Calculated properties

- In₃Sc₂GaN₆ (P3m1, trigonal): r²SCAN+rVV10 (remark: doubtful) directionally averaged hole effective mass (harmonic mean) 0.496 mₑ
- NbV5Sn2 (P-4m2): optB88-vdW average DOS within approximately ±0.2 eV of the Fermi level 1.375 states/eV per atom
- Al₂GaAs₃ (P31m, trigonal): GFN1-xTB (tight binding) V/N 22 Å^3/atom
- FeFrF₆ (R-3, rhombohedral), in the FrOsF₆ lattice: GGA-PBEsol largest on-site spin moment 2.245 μB
- LaScNi4In2 (P-6m2): PET-OMat-S (machine-learned potential) bulk modulus B0 89 GPa
- MnCd₂Te₃ (P6₃mc, hexagonal): r²SCAN (remark: not the ground state) directionally averaged hole effective mass (harmonic mean) 0.273 mₑ, largest on-site spin moment 4.591 μB
- MnSr₂O₂Cl₂ (I4/mmm, tetragonal): HSE net magnetization 0.7 μB/atom
- CsZnCdBO3Cl2 (R3): MS1 theoretical band-gap energy 3.5 eV
- gamma-nitrogen (N): rev-vdW-DF2 (remark: doubtful: two programs disagree under rev-vdW-DF2) V/N 21 Å^3/atom
- In₂Te (C2/m, monoclinic), (001) plane strained biaxially by -4.5%: GGA-PBEsol (remark: without LO-TO splitting) highest phonon wavenumber at q = 0 (without LO–TO splitting) 141 cm^-1
- fluorite-type Sn₂Pt, under biaxial strain of +2.4% in the (110) plane, other dimensions fixed: PET-OMAD-S (machine-learned potential) (remark: without LO-TO splitting) highest phonon wavenumber at q = 0 (without LO–TO splitting) 131 cm^-1
- ZrVAg (P4/nmm), at 5 GPa: r²SCAN V/N 17 Å^3/atom
- Pt₄ScY₃ (P4/mmm, tetragonal): r²SCAN+SOC (remark: doubtful) average DOS within approximately ±0.2 eV of the Fermi level 0.470 states/eV per atom
- TiNi2Al3 (P-3m1): r²SCAN ρ0 × λ (∥ c) 9.108 10⁻¹⁶ Ω m²
- rock-salt HfC, under uniaxial strain of +1% in the [110] direction: r²SCAN calculated density 12.58 g/cc, average nearest-neighbour interatomic distance 2.316 Å, shortest Hf–neighbor distance in the first coordination shell 2.316 Å, longest Hf bond length in the first coordination shell 2.330 Å, mean transverse normal strain -0.186 %; vs measured: unstrained HfC (Fm-3m): density 12.6 g/cm³ (298 K)
- MgZnGeSeS3 (P1): GGA-PBEsol calculated density 3.640 g/cc, average nearest-neighbour interatomic distance 2.301 Å, length of lattice vector a 5.386 Å, unit-cell edge length b 5.491 Å, lattice parameter c 6.422 Å, mean nearest-neighbour (NN) distance of sulfur for a coordination number of 3 2.345 Å
- AlCuSTe (Cc, monoclinic), (001) plane strained biaxially by +3%: GGA-PBEsol energy relative to the unstrained structure 8.988 meV atom⁻¹, average in-plane stress (σxx + σyy)/2 (tensile > 0) 2.126 GPa
- B₄PAsSb₂ (Pmm2, orthorhombic): GGA-PBEsol (remark: without LO-TO splitting) highest phonon wavenumber at q = 0 (without LO–TO splitting) 699 cm^-1
- BiSbIn2O6 (Pmn21), +2% uniaxial strain along [001], other dimensions held: GGA-PBEsol theoretical direct band gap 1.937 eV
- Pb₃GeO₈ (P-4m2, tetragonal): PET-OMAD-S (machine-learned potential) (remark: without LO-TO splitting) highest phonon wavenumber at q = 0 (without LO–TO splitting) 663 cm^-1
- Rb₃CsH₄Se₄ (P1, triclinic): DD-RSH-CAM theoretical direct band gap 5.211 eV
- B₂PSb (R3m, rhombohedral): r²SCAN+SOC heat of formation 0.1 eV/atom
- Al₅P₂As₂Sb (R3m, rhombohedral), pressure: 3 GPa: GFN1-xTB (tight binding) wavenumber of the lowest-lying optical phonon at the Brillouin zone centre (negative if imaginary) -32.00 cm^-1
- AlRbSe₂ (I4/mcm, tetragonal): LDA heat of formation -1.1 eV/atom